Calculated properties

crystal, space group, theory, result
rhombohedral Cs2HfTe3O12, R-3m, r2SCAN, misfit strain for the best symmetry-preserving match to Si(111) 6.1 %; epitaxial strain on Si(111) (best simple symmetry-preserving lattice match) 6.1 %; strain ε at the optimal simple lattice match with Si(111) 6.1 %
rhombohedral Y4Mg3O9, R32, r2SCAN, misfit strain for the best symmetry-preserving match to Si(111) 19.9 %; minimum coincidence cell area A_min on Si(111) (misfit ≤ 2%) 244 Å²; epitaxial strain on Si(111) (best simple symmetry-preserving lattice match) 20.1 %; strain ε at the optimal simple lattice match with Si(111) 20.1 %